crystal & space group & system & functional & remark & result \\
\hline
Cd3Br4Cl2 & P-1 & -1.2% biaxial strain in the (100) plane & DFT-LDA & - & CBM effective mass 0.26 mₑ \\
In$_{2}$GaAl$_{3}$S$_{9}$ & - & freestanding sheet & HSEsol & - & calculated electronic band gap 2.51 eV \\
IrAl & Pm-3m & in the FeAl lattice & DFT (PBE) & without LO-TO splitting & highest-frequency Γ mode without LO–TO splitting 378 cm-1 \\
ScBN$_{2}$ & R3m & - & DFT (PBEsol) & - & hole conductivity effective mass (directional harmonic mean) 2.605 mₑ \\